formula & symmetry & system & method & remark & result \\
\hline
InAs & F-43m & As on In's site at the intrinsic stacking fault on (111), charge 0 & PBEsol on rescaled r2SCAN geometries (VASP) & not checked against measurements & segregation energy (on the site nearest the fault plane, negative if bound) -0.055 eV \\
TaSi₂ & P6₂22 & P_Si at the (0001) stacking fault, with a shift of 1/6[2-1-10] & RPBE on r2SCAN geometries & not checked against measurements & segregation energy (on the site nearest the fault plane, negative if bound) -0.112 eV; segregation energy (on the lowest site near the fault, negative if bound) -0.161 eV \\
Ge & Fd-3m & Ag interstitial at the (111) intrinsic stacking fault, charge +1 & PBEsol on rescaled r2SCAN geometries (VASP) & not checked against measurements & segregation energy (on the lowest site in the fault, negative if bound) -0.194 eV \\
CdTe & F-43m & Ca on Cd's site at the intrinsic stacking fault on (111), charge 0 & HSE06 on r2SCAN geometries & not checked against measurements & segregation energy (on the site nearest the fault plane, negative if bound) -0.039 eV \\
SiC & P63mc & B on C's site at the double Shockley stacking fault (6,2) on (0001), 4H polytype, Zhdanov numbers counted towards the Si face, charge -1 & PBEsol on rescaled r2SCAN geometries (VASP) & not checked against measurements; uncertain by about 0.01 eV from the potential step across the fault & segregation energy (on the site nearest the fault plane, negative if bound, from the bulk's cubic site, from the side of the polar fault on which the guest's energy is lower) 0.172 eV; segregation energy (on the lowest site near the fault, negative if bound, from the bulk's cubic site, from the side of the polar fault on which the guest's energy is lower) 0.109 eV \\
Ru & Fm-3m & Ir on Ru's site at the intrinsic stacking fault on (111) & r2SCAN (VASP) & not checked against measurements & segregation energy (on the site nearest the fault plane, negative if bound) 0.182 eV; segregation energy (on the lowest site near the fault, negative if bound) -0.001 eV \\
substitutional P at the Nb site 0.7 Å below the Si-terminated NbSi₂(10-12) surface & - & P relaxes off the site & r2SCAN+rVV10 on rescaled rev-vdW-DF2 geometries & the same calculation in rev-vdW-DF2 missed its lab check on pure metals; reference state: metastable, as a structure with a displaced host atom lies lower & segregation energy (from the like site 4.1 Å deep, negative if this site is favored) -2.37 eV \\
Mo & Im-3m & molybdenum vacancy at the unstable stacking fault (USF) on (112) for a slip vector of 1/2[11-1] & DFT-r2SCAN & not checked against measurements; may be too low, as whole planes slid & segregation energy (on the site nearest the fault plane, negative if bound) -1.690 eV \\
one In atom replacing one Si atom 1.5 Å under the Si-terminated (011) face of IrSi & - & axes b < a < c & rev-vdW-DF2 & this method missed its lab check on pure metals; metastable, as the impurity lies lower away from the site; reference state: a whole plane shifted sideways, so it may depend on the slab's size & segregation energy (from the like site 4.5 Å deep, negative if this site is favored) 0.16 eV \\
substitutional Sb at the Pt site 1.0 Å below the Si-terminated PtSi(011) surface & - & axes b < a < c, Sb relaxes off the site & RPBE on rescaled rev-vdW-DF2 geometries & the same calculation in rev-vdW-DF2 missed its lab check on pure metals; reference state: metastable, as a structure with a displaced host atom lies lower & segregation energy (from the like site 4.0 Å deep, negative if this site is favored) -2.74 eV \\
AlN & P63mc & Si on Al's site at the I1 stacking fault on (0001), charge +1 & HSE06 on r2SCAN geometries & not checked against measurements & segregation energy (on the site nearest the fault plane, negative if bound, from the side of the polar fault on which the guest's energy is lower) 0.066 eV; segregation energy (on the lowest site near the fault, negative if bound, from the side of the polar fault on which the guest's energy is lower) 0.004 eV \\
Cu & Fm-3m & Cd on Cu's site at the top of the slip by 1/6[11-2] on (111) & PBEsol on r2SCAN geometries & not checked against measurements & segregation energy (on the site nearest the fault plane, negative if bound) -0.102 eV \\
Rh & Fm-3m & Cr on Rh's site at the top of the slip by 1/6[11-2] on (111) & PBEsol on r2SCAN geometries & not checked against measurements; this method finds another magnetic state & segregation energy (on the site nearest the fault plane, negative if bound) 0.077 eV; segregation energy (on the lowest site near the fault, negative if bound) -0.095 eV \\
I in place of one Ti atom 2.8 Å below the Si/Ti-terminated C54-TiSi2(131) surface & - & axes a < b < c, I relaxes off the site & BEEF-vdW on rescaled rev-vdW-DF2 geometries & the same calculation in rev-vdW-DF2 missed its lab check on pure metals; a host atom moved far off its site; metastable, as a structure with a displaced host atom lies over 1 eV lower; reference state: metastable, as a structure with a displaced host atom lies lower & segregation energy (from the like site 4.6 Å deep, negative if this site is favored) -0.49 eV \\
GaP & F-43m & As_P at the (111) intrinsic stacking fault, charge 0 & r2SCAN (VASP) & not checked against measurements & segregation energy (on the site nearest the fault plane, negative if bound) -0.011 eV \\
single In-for-Rh substitution 0.5 Å deep in Si-terminated RhSi(011) (MnP prototype) & - & axes b < a < c, In relaxes off the site & BEEF-vdW on rescaled rev-vdW-DF2 geometries & the same calculation in rev-vdW-DF2 missed its lab check on pure metals; reference state: a whole plane shifted sideways, so it may depend on the slab's size & segregation energy (from the like site 3.3 Å deep, negative if this site is favored) -1.42 eV \\
GaAs & F-43m & Al_Ga at the (111) extrinsic stacking fault, charge 0 & HSE06 on r2SCAN geometries (VASP) & not checked against measurements & segregation energy (on the site nearest the fault plane, negative if bound) -0.011 eV \\
Si & Fd-3m & In_Si at the (111) intrinsic stacking fault, charge 0, with its carrier, as in a heavily doped crystal & PBEsol on rescaled r2SCAN geometries (VASP) & not checked against measurements & segregation energy (on the site nearest the fault plane, negative if bound) -0.177 eV \\
Al & Fm-3m & In on Al's site at the coherent twin boundary on (111) & r2SCAN (VASP) & not checked against measurements & segregation energy (on the site nearest the fault plane, negative if bound) -0.049 eV \\
InP & F-43m & Se on P's site at the antiphase boundary on (110), after sliding sideways from the ideal structure, charge +1 & PBEsol on r2SCAN geometries & not checked against measurements & segregation energy (on the site nearest the fault plane, negative if bound) 0.540 eV; segregation energy (on the lowest site near the fault, negative if bound) -0.024 eV \\
WSi₂ & I4/mmm & As_Si at the (110) stacking fault, with a shift of 1/4[1-11] & PBEsol on r2SCAN geometries & not checked against measurements & segregation energy (on the site nearest the fault plane, negative if bound) 0.245 eV; segregation energy (on the lowest site near the fault, negative if bound) 0.034 eV \\
GaN & P6₃mc & Al_Ga at the (10-10) IDB* inversion domain boundary, charge 0 & HSE06 on r2SCAN geometries & not checked against measurements & segregation energy (on the site nearest the fault plane, negative if bound) -0.038 eV; segregation energy (on the lowest site near the fault, negative if bound) -0.054 eV \\
GaSb & F-43m & Sn_Ga at the (111) intrinsic stacking fault, charge +1 & PBEsol on r2SCAN geometries & not checked against measurements & segregation energy (on the site nearest the fault plane, negative if bound, from the side of the polar fault on which the guest's energy is lower) -0.030 eV \\
ZnTe & F-43m & F on Te's site at the intrinsic stacking fault on (111), charge +1 & DFT-r2SCAN & not checked against measurements & segregation energy (on the site nearest the fault plane, negative if bound, from the side of the polar fault on which the guest's energy is lower) -0.003 eV \\